Computed values

Q: What does r2SCAN (our DFT code, on a learned potential's structure, mesh ang: 45) give for the Σ27(115) GB in Cu?
A: The grain boundary energy (GBE) is 0.8 J/m2.

Task: estimate the DFT (r2SCAN) result for Cu Σ5(310) GB + C_i (site 1) + C_i (site 2).
Answer: segregation energy per defect -0.53 eV, grain boundary energy (GBE) 0.13 J/m2 and excess free volume 0.632 Å

Q: What does HSE06 (CP2K, on a learned potential's structure, mesh: 2) give for Pb hopping along Si⁰-Ge(for Si²⁺)-O at a Si(001)/SiO2 interface, model A (entry 4: Si-Si 2.37 Å, Si-O-Si 126°) at +2.5% strain?
A: The energy change ΔE of the diffusion jump is -1.13 eV.

Task: estimate the HSE06 + SOC result for B for Si in the film (site 2, with 4 Ti and 4 Si as neighbours) at a contact of amorphous Ti0.50Si0.50 on Si, sample 3.
Answer: segregation energy E_seg from the bulk -0.49 eV and shift in the Schottky barrier for electrons 0.03 eV

Q: What does HSE06 (PySCF) give for the oxidative addition of the H3Si–Cl bond to SiH(OH)?
A: The net energy change from reactants to products is -195.57 kJ/mol.

Task: estimate the HSE06 + SOC result for S for Si in the film (site 1, with 3 Ge and 1 Si as neighbours) at a contact of amorphous Ti0.50(Si,Ge)0.50 on Si0.5Ge0.5, wide sample 6.
Answer: segregation energy E_seg from the bulk -2.21 eV and shift in the Schottky barrier for electrons -0.186 eV

Q: What does PET-MAD (a learned potential) give for the Ru grain boundary on (10-12) with interstitial hole 1 occupied by C?
A: The segregation energy per defect is -0.12 eV, the grain boundary energy (GBE) is 0.63 J/m2 and the excess free volume is 0.391 Å.

Q: What does DFT (r2SCAN) give for substitutional Sb on Si site 4 of plane 3, with 4 Si nearest neighbors, in sample 2 of an amorphous Co0.50Si0.50 contact to Si?
A: The dopant-induced volume change is 8.77 Å^3, the residual energy (dopant removed) is 0.00067 eV and the absolute residual volume change after dopant removal is 0.47 Å^3.